α-cristobalite SiO2(101) with 4.9 NH2 per nm², etch step (*O)3Si(NH2) + HF(g) → (*O)3SiF + NH3(g) (HF replacing NH2, with a neighbouring group of the surface as the proton's relay), 1.63 nm² cell by HSE06-D3(BJ)//r2SCAN+rVV10 (remark: the surface is metastable, as it has a lower form) => computed gap of the thin slab with its surface states (before the step) 6.05 eV, highest occupied level of the slab (before the step, relative to vacuum) -6.70 eV, lowest unoccupied level of the slab (before the step, relative to vacuum) -0.64 eV, computed gap of the thin slab with its surface states (after the step, with any gaseous product gone) 5.93 eV, highest occupied level of the slab (after the step, with any gaseous product gone, relative to vacuum) -6.66 eV, lowest unoccupied level of the slab (after the step, with any gaseous product gone, relative to vacuum) -0.72 eV